Calculated properties

* Cs2Li2CoO4 [P-1], ion: Li, by: vacancy, directions: 1: a learned potential (on structures that it relaxed and DFT didn't) migration barrier for Li by vacancies along the easiest path, by a learned potential 0.67 eV
* SrThO3 [R3c]: r²SCAN density 7.04 g/cm³, energy above competing phases 83 meV/atom, cohesive energy 6.88 eV/atom [lab value: SrThO3 (orthorhombic perovskite, Pnma): density 7.07 g/cm³ (theoretical density)]
* Tl5Ir3O14 [R-3m]: r²SCAN bulk modulus 170 GPa
* NaBiSiO5 [Pna21]: r²SCAN bulk modulus 47 GPa
* rutile-type RuO2: r²SCAN density 7.02 g/cm³, states at Fermi level 0.37 per eV per atom [lab value: density 6970 kg/m³ (tetragonal, 298 K)]
* Na8CdSb2O10 [P-1]: HSE06 calculated band gap 3.71 eV
* (1 0 1) Pd3Bi surface [Pmma]: r²SCAN surface energy 1.06 J/m²
* CdZnSiO4 [Pnma], Co substituting for Zn: r2SCAN, against HSE06's band edges defect's donor level, below the conduction-band bottom 2.05 eV, depth of Co's deepest level 1.98 eV
* BeNiAl4O8 [P63mc]: HSE06 bulk modulus in HSE06 221 GPa, shear modulus in HSE06 132 GPa, Young's modulus in HSE06 331 GPa
* (1 1 0) GaVF5 surface [C2/c]: r2SCAN+U surface energy 0.76 J/m²
* Cr2HfO8 [P-1], (011) surface: r2SCAN+rVV10 (remark: about 0.4 eV more on a face of like energy; the crystal distorts in a learned potential) semilocal ionisation energy 8.40 eV, semilocal electron affinity 6.16 eV
* Ba4InAs3Te [Pbam]: HSE06 calculated least direct gap 1.38 eV, calculated band gap with spin-orbit coupling 1.30 eV
* Ac2MgSiN4 [P3121]: r²SCAN density 7.38 g/cm³, energy above competing phases -45 meV/atom, cohesive energy 5.48 eV/atom
* SnGeSi2 [I-42d]: r²SCAN shear modulus 51 GPa, Young's modulus 125 GPa
* Bi2Co2O7 [Fd-3m]: r²SCAN largest atomic moment 0.40 μB, magnetisation 0.19 T, lead of parallel spins over the best other order 34 meV per magnetic atom
* Mn5Co6Si [Immm]: r²SCAN energy of formation -0.24 eV per atom
* MgPt9Au4 [Cmmm], spin-unpolarized: r²SCAN density 19.20 g/cm³, cohesive energy 4.92 eV/atom, states at Fermi level 0.63 per eV per atom
* InGe2Se6 [P-31m]: a learned potential, on a structure that the potential relaxed and DFT didn't volume by a learned potential, on a structure that it relaxed and DFT didn't 22.67 Å³ per atom, formation energy by a learned potential, on a structure that it relaxed and DFT didn't -0.223 eV per atom, energy above rivals by a learned potential, on a structure that it relaxed and DFT didn't 181 meV per atom
* (0 0 1) Mn2Ti2F15 surface [P21]: r2SCAN+U+rVV10 ionization potential 10.35 eV
* Sc8In23MoS48 [R3]: r²SCAN (remark: the magnetic order is undecided) largest atomic moment 1.95 μB, magnetisation 0.02 T, lead of parallel spins over the best other order 0.0 meV per magnetic atom
* Al2CO [I-42d]: HSE06 with spin-orbit coupling calculated band gap 2.83 eV
* Cd3(OH)2Cl4 [P3m1]: HSE06+D3 net moment 0.00 μB per atom
* CaSnTe2 [P4/nmm], interstitial H atom: r2SCAN, against HSE06's band edges defect's donor level, below the conduction-band bottom 0.62 eV, defect's deepest level, from the nearer band edge 0.31 eV, defect's acceptor level, above the valence-band top 0.31 eV, formation energy of interstitial H⁺ at the valence-band top 1.61 eV
* (1 0 0) SrSn2Se5 surface [Pbam]: r2SCAN+rVV10 surface energy 0.39 J/m²